Computed values

At the r2SCAN+U level, FeZnO2 (P4_2/mmc, #131) (temperature: 300) shows a four-phonon contribution to the total scattering of heat-carrying phonons at 300 K (r2SCAN+U) of 11 % and a phonon mean free path at 50% cumulative lattice thermal conductivity at 300 K (BTE, r2SCAN+U) of 37.5 nm.
At the r2SCAN+U level, WO2 (Fm-3m) (temperature: 300) shows a four-phonon contribution to the total scattering of heat-carrying phonons at 300 K (r2SCAN+U) of 2 % and a phonon mean free path at 50% cumulative lattice thermal conductivity at 300 K (BTE, r2SCAN+U) of 69.6 nm.